Calculated properties

YInTeO6 (P312) | r²SCAN | r2SCAN band gap without spin-orbit coupling: 3.50 eV